| Formula | System | Functional | Remark | ΔE relative to bulk P-3m1 hexagonal phase and free H2O (0 K) [meV per cation] |
|---|---|---|---|---|
| a free-standing (11-20) film of 8 cation layers cut from hexagonal (P-3m1) La2O3 | indexed on a 3.9 × 3.9 × 6.1 Å cell, with 4 H2O taken up on each face per 41 Å² cell | LDA on r2SCAN+rVV10 geometries | not checked against measurements | -381.2 |